Computed values

r2SCAN run on orthorhombic Nb₂TaW₂ (Cmcm) (remark: metallic, and in good metals electrons carry most of the heat) finished: B/G ratio = 4.04, speed of longitudinal sound waves = 4.62 km/s, transverse speed of sound = 1.99 km/s, v_m = 2.25 km/s, Debye temperature = 261 K, minimum lattice thermal conductivity κ_min = 0.72 W/m-K
r²SCAN+rVV10 run on monoclinic Br₄C₂Ce₄I (C2/m) finished: cerium 5d density of states at the Fermi energy per eV per cerium atom = 0.25, cerium 4f density of states at the Fermi energy per eV per cerium atom = 0.13, carbon 2p density of states at the Fermi energy per eV per carbon atom = 0.012, iodine 5p density of states at the Fermi energy per eV per iodine atom = 0.013, bromine 4p density of states at the Fermi energy per eV per bromine atom = 0.014
r2SCAN run on triclinic Ag₂Pd₅Pt₂ (P1̄) finished: saturation magnetization = 0.15 T, spin polarization P at the Fermi energy = -37 %
r2SCAN run on Cu4BiP10 (R3m) finished: Bader partial charge averaged over Cu sites = 0.23 e, Bader partial charge averaged over Bi sites = 0.60 e, Bader partial charge averaged over P sites = -0.15 e